DFT results

Formula  Symmetry  System  Method  Remark  Result
AgIr3Ni2  P3m1, No. 156  -  RPBE  -  density of states within about 0.2 eV of the Fermi level 1.287 states/eV per atom; spin polarisation near the Fermi level -23.78 %; largest spin moment on one atom 0.840 μB
Ge3N8Sn3  R-3m, No. 166  -  r2SCAN  -  calculated smallest direct gap 0.908 eV
AgAsBa  P6_3/mmc, No. 194  +3% biaxial strain in (10-10), no Poisson relaxation  MACE-MPA-0 (machine-learned potential)  -  energy relative to the unstrained cell 13.78 meV/atom; mean in-plane stress, positive in tension 2.410 GPa
Y2ScInN4  R3m  -4.5% biaxial strain in the (0001) plane  PBEsol  without LO-TO splitting  top optical phonon 638 cm-1